{"formula": "Au8SeF6", "sg": "R-3, no. 148", "xc": "PBEsol", "V/N [A^3/atom]": 15}
{"formula": "Bi2OS2", "sg": "C2/m, no. 12", "xc": "PBEsol", "remark": "doubtful: it includes the strain energy of another functional's geometry", "formation energy per atom [eV/atom]": -0.7}